{"formula": "bond-breaking step MoCl5* → MoCl4* + Cl* on boron-precovered molybdenum (110), 23.2 B nm⁻²", "case": "surface cell area 1.12 nm²", "xc": "optB88-vdW//rev-vdW-DF2", "remark": "the same calculation in rev-vdW-DF2 missed its lab check on clean surfaces' barriers; an adsorbed state may be short-lived; the saddle is mainly another motion than the bond's breaking; further bonds break past the saddle", "reverse activation barrier from the separately adsorbed products [eV]": 3.30}